Calculated properties

| Crystal | Case | Functional | Remark | Bader partial charge of the reacting platinum atom at the transition state [e] | Bader partial charge of the reacting silicon atom at the transition state [e] | Bader partial charge of the reacting nitrogen atom at the transition state [e] |
|---|---|---|---|---|---|---|
| uncovered Pt(111) surface | reaction SiMe3(NMe2) → SiMe3* + NMe2* (dissociative adsorption), 1.07 nm² cell | r2SCAN+rVV10 | its electronic state is in doubt | 0.20 | 2.66 | -1.05 |